Calculated properties

compound; space group; theory; Hill-averaged shear modulus G_H [GPa]; E_VRH [GPa]; ν_VRH
monoclinic ordered GaSe0.25S0.75; Cm; MACE-MPA-0+D3(BJ) (machine-learned potential); 23.13; 57.42; 0.241